{"formula": "monolayer antimonene on AuIn2(111)", "xc": "r2SCAN+rVV10 with HSE06 band edges", "remark": "this method failed a lab check: a barrier's change between two contacts, against spectra", "electron barrier [eV]": 0.702, "hole barrier [eV]": 0.767}
{"formula": "Pnma SnSe (100) with an I4/mmm La2O2Te (101) overlayer", "xc": "r2SCAN+rVV10 with HSE06 band edges", "valence offset (film less substrate) [eV]": 0.250, "conduction offset (film less substrate) [eV]": 1.88}
{"formula": "orthorhombic Nb3 Si4 Y2", "sg": "No. 62", "xc": "DFT (r2SCAN)", "net magnetic moment [μB/atom]": 0.00}
{"formula": "Fm-3m Pt (111)/Cmcm MgTi2O5 (001) junction", "xc": "r2SCAN+rVV10", "remark": "this method failed a lab check: work of separation", "work of separation [J/m²]": 1.17}
{"formula": "P-4m2 AlInP2 (100) [zincblende (110)] with a Pnma SrHfO3 (001) overlayer", "xc": "r2SCAN+rVV10 with HSE06 band edges", "valence offset (film less substrate) [eV]": -3.14, "conduction offset (film less substrate) [eV]": 0.417}
{"formula": "Pm-3m RuAl(100) on Pmc21 AlGaN2(010) [wurtzite (10-10)]", "xc": "r2SCAN+rVV10 with HSE06 band edges", "remark": "this method failed a lab check: a barrier's change between two metals on one substrate", "electron barrier [eV]": 2.24, "hole barrier [eV]": 2.15}
{"formula": "Pnnm CuSe2(010) on F-43m AlSb(110), fit 2", "xc": "r2SCAN+rVV10", "shortest distance across [Å]": 2.37, "interface dipole [eV]": 0.543}
{"formula": "P63/mmc Ru(0001) on Pnma Co2Si(001)", "xc": "r2SCAN+rVV10", "work of separation [J/m²]": 4.75, "shortest distance across [Å]": 2.34, "contact potential [eV]": 0.270}